DFT results

Crystal; Space group; Case; expt.; Method; Remark; Result
Fe3Ge; No. 139; -; -; r²SCAN; -; "self-consistent anisotropy field in r2SCAN -4.5 T; self-consistent magnetic hardness κ in r2SCAN 0.00; self-consistent bound on the energy product in r2SCAN 0 kJ/m³; magnetisation μ0M in r2SCAN 1.87 T"
Nb2Sn4Hf2O13; No. 4; -; -; r²SCAN; -; magnetic moment 0.00 μB per atom
WSi3; I4/mmm; -; -; r²SCAN; -; volume 14.5 Å³ per atom
CuTa2Zr2C3; No. 194; -; -; r²SCAN; -; "density 9.96 g/cm³; energy above competing phases 138 meV/atom; cohesive energy 7.38 eV/atom; states at Fermi level 0.38 per eV per atom"
Fe3SnSi; Pmm2; -; -; r²SCAN; the magnetic order is undecided; magnetic moment 1.52 μB per atom
Sr3IrO5; C2/c; -; -; HSE; -; "calculated least direct gap 1.50 eV; density 6.78 g/cm³"
BeMn3O4; Pmn21; -; -; r2SCAN+U; -; formation energy -2.20 eV per atom
Zr3O; No. 166; -; -; GGA-PBEsol; -; formation energy -1.42 eV per atom
ScYTe3; No. 63; -; -; r2SCAN+rVV10; -; formation energy -1.54 eV per atom
titanium dioxide; No. 62; -; TiO2 (TiO2 type): formation enthalpy -945 kJ/mol; r²SCAN; -; formation energy -3.26 eV per atom
Zr5CaC3; No. 1; -; -; r²SCAN; the magnetic order is undecided; "largest atomic moment 0.12 μB; magnetisation 0.01 T; size of the spin polarisation at Fermi level 0.00 %"
Mg19SbC2ON7S2; P63/mmc; -; -; diffusion Monte Carlo on cohesion (with LDA's fixed nodes); -; cohesive energy by diffusion Monte Carlo 3.59 eV per atom
Be2SiO2NF; No. 11; -; -; r²SCAN; -; calculated band gap 5.81 eV
Tl4Sb4TeS7; No. 1; -; -; G0W0@r2SCAN (with r2SCAN's spin-orbit coupling added); -; "calculated least direct gap by G0W0 with spin-orbit coupling 0.99 eV; calculated excess of the least direct gap over the band gap by G0W0 with spin-orbit coupling 0.08 eV"
MoSrC; No. 35; -; -; r²SCAN; -; formation energy 0.00 eV per atom
Fe3Sc2Si; No. 194; (10-11) surface plane; -; GGA-PBEsol; -; work function 3.33 eV